Computed values

r2SCAN+rVV10 predicts that the (100) surface of Ta2MoO8 (Cmcm) (remark: a learned potential puts a cut that couldn't be used 0.07 J/m² lower; the crystal distorts in a learned potential) has an ionization potential (semilocal DFT) of 7.32 eV and a semi-local DFT electron affinity (EA) of 5.66 eV.

r2SCAN+rVV10 gives a (0 0 1)-oriented surface of CuLiP4Rb4Sc2 (P-42m, No. 111) an ionization potential (semilocal DFT) of 1.36 eV and a semi-local DFT electron affinity (EA) of -0.18 eV.

r2SCAN+rVV10 predicts that the (11-20) surface of HoGeTe3 (R-3) (against: TiO2) (remark: 4f levels left out) has an ionization potential (semilocal DFT) of 5.96 eV and a semi-local DFT electron affinity (EA) of 5.00 eV.

r2SCAN+rVV10 gives a (0001)-oriented surface of Br2Sr2Te (P-3m1, No. 164) an ionization potential (semilocal DFT) of 6.10 eV and a semi-local DFT electron affinity (EA) of 2.80 eV.

r2SCAN+rVV10 predicts that a (0 1 0)-oriented surface of FO3SbZn (Cm, No. 8) has an ionization potential (semilocal DFT) of 7.93 eV and a semi-local DFT electron affinity (EA) of 6.40 eV.

r2SCAN+rVV10 predicts that a (0001)-oriented surface of GaHgIO6 (P-31c, No. 163) has an ionization potential (semilocal DFT) of 7.23 eV and a semi-local DFT electron affinity (EA) of 6.15 eV.

r2SCAN+rVV10 gives a (1 0 0)-oriented surface of In7P8S32Tl (I-4, No. 82) an ionization potential (semilocal DFT) of 6.81 eV and a semi-local DFT electron affinity (EA) of 4.71 eV.

r2SCAN+rVV10 gives the (0001) surface of MgNiAl6V6O24(AsO4)2 (R3) an ionization potential (semilocal DFT) of 9.26 eV and a semi-local DFT electron affinity (EA) of 8.30 eV.

r2SCAN+rVV10 gives a (0 0 1)-oriented surface of Y(O2)(OH)·3H2O (P2_1/m, No. 11) (remark: about 1.0 eV more on a face of like energy) an ionization potential (semilocal DFT) of 5.57 eV and a semi-local DFT electron affinity (EA) of 1.26 eV.

DFT (r2SCAN) gives the (110) surface of M-type GdTaO4 (C2/c) (atoms: as cut, against: SiC) an ionization potential (semilocal DFT) of 4.20 eV, a semi-local DFT electron affinity (EA) of -0.37 eV, a conduction band offset relative to cubic SiC (semilocal DFT) of 4.85 eV, a non-hybrid VBO (depth of the VBM below that of cubic SiC) of -1.99 eV and a limiting band-offset barrier for carriers from cubic SiC (non-hybrid DFT) of -1.99 eV.

r2SCAN+rVV10 predicts that the (001) surface of ZrVReO8 (P21) has an ionization potential (semilocal DFT) of 8.96 eV and a semi-local DFT electron affinity (EA) of 6.86 eV.

r2SCAN+rVV10 gives a (11-20)-oriented surface of Cd(OH)Cl (cadmium chloride hydroxide) (P-3m1, No. 164) an ionization potential (semilocal DFT) of 6.79 eV and a semi-local DFT electron affinity (EA) of 4.23 eV.

r2SCAN+rVV10 gives a (1 0 0)-oriented surface of Ho2SrTe4 (Pnma, No. 62) (against: TiO2) (remark: 4f levels left out) an ionization potential (semilocal DFT) of 4.48 eV and a semi-local DFT electron affinity (EA) of 3.41 eV.

DFT (r2SCAN) predicts that the (010) surface of YAlO3 (Pbcm) (against: GaAs) (remark: about 0.7 eV less on a face of like energy) has an ionization potential (semilocal DFT) of 7.14 eV and a semi-local DFT electron affinity (EA) of 1.22 eV.

r2SCAN+rVV10 gives a (0001)-oriented surface of AlPO4 (aluminum orthophosphate) (R-3, No. 148) an ionization potential (semilocal DFT) of 8.53 eV and a semi-local DFT electron affinity (EA) of 2.56 eV.

r2SCAN+rVV10 gives the (010) surface of Bi2Cr3O12 (C2/c) an ionization potential (semilocal DFT) of 7.78 eV and a semi-local DFT electron affinity (EA) of 5.98 eV.

r2SCAN+rVV10 gives a (0001)-oriented surface of BrO9Pb2Sb3 (P-3, No. 147) an ionization potential (semilocal DFT) of 7.28 eV and a semi-local DFT electron affinity (EA) of 4.98 eV.

r2SCAN+rVV10 gives a (0001)-oriented surface of O7ReSbZn (P-3, No. 147) an ionization potential (semilocal DFT) of 9.38 eV and a semi-local DFT electron affinity (EA) of 6.13 eV.

DFT (r2SCAN) predicts that a (0001)-oriented surface of Ag2F18Hg2Pd (P-3, No. 147) has an ionization potential (semilocal DFT) of 10.62 eV and a semi-local DFT electron affinity (EA) of 9.15 eV.

r2SCAN+rVV10 predicts that a (0 0 1)-oriented surface of P2S7Sn (C2, No. 5) has an ionization potential (semilocal DFT) of 6.47 eV and a semi-local DFT electron affinity (EA) of 4.65 eV.

DFT (r2SCAN) predicts that a (0 1 0)-oriented surface of B2O7Th2 (P-1, No. 2) (against: SiC) has an ionization potential (semilocal DFT) of 6.71 eV and a semi-local DFT electron affinity (EA) of 1.63 eV.

r2SCAN+rVV10 predicts that a (0 1 0)-oriented surface of FO5SSb (P2_1/c, No. 14) has an ionization potential (semilocal DFT) of 10.40 eV and a semi-local DFT electron affinity (EA) of 7.83 eV.

DFT (r2SCAN) predicts that a (21-34)-oriented surface of O6ScY3 (R-3, No. 148) (remark: about 0.3 eV less on a face of like energy) has an ionization potential (semilocal DFT) of 5.53 eV and a semi-local DFT electron affinity (EA) of 0.34 eV.

r2SCAN+rVV10 gives a (1 0 0)-oriented surface of As2Ba2S6Zn (P2_1, No. 4) (against: CdTe) an ionization potential (semilocal DFT) of 5.22 eV and a semi-local DFT electron affinity (EA) of 3.19 eV.

r2SCAN+rVV10 predicts that a (2 0 -1)-oriented surface of F4O4TeZn3 (P2/m, No. 10) has an ionization potential (semilocal DFT) of 8.37 eV and a semi-local DFT electron affinity (EA) of 6.46 eV.

r2SCAN+rVV10 gives a (1 0 0)-oriented surface of Li2Ca5(CO3)6·2H2O (P2_1/c, No. 14) an ionization potential (semilocal DFT) of 3.77 eV and a semi-local DFT electron affinity (EA) of -1.92 eV.

r2SCAN+rVV10 predicts that a (1 1 0)-oriented surface of Li6MgTe4 (Cmcm, No. 63) (against: InP) (remark: from the mean of two faces 0.5 eV apart) has an ionization potential (semilocal DFT) of 5.05 eV and a semi-local DFT electron affinity (EA) of 2.14 eV.

r2SCAN+rVV10 predicts that a (1 0 0)-oriented surface of BeCrO4 (beryllium chromate) (I-4, No. 82) has an ionization potential (semilocal DFT) of 9.17 eV and a semi-local DFT electron affinity (EA) of 6.23 eV.

r2SCAN+rVV10 predicts that a (10-10)-oriented surface of F6GaHgLi (P-31c, No. 163) has an ionization potential (semilocal DFT) of 8.70 eV and a semi-local DFT electron affinity (EA) of 5.38 eV.

r2SCAN+rVV10 gives a (0001)-oriented surface of BaILiTe (P-3m1, No. 164) (against: InP) an ionization potential (semilocal DFT) of 6.41 eV and a semi-local DFT electron affinity (EA) of 3.46 eV.

r2SCAN+rVV10 predicts that a (01-12)-oriented surface of α-gallium orthoarsenate has an ionization potential (semilocal DFT) of 9.62 eV and a semi-local DFT electron affinity (EA) of 5.51 eV.

r2SCAN+rVV10 predicts that a (2 0 1)-oriented surface of Bi2Mo5O18 (C2, No. 5) has an ionization potential (semilocal DFT) of 8.05 eV and a semi-local DFT electron affinity (EA) of 5.46 eV.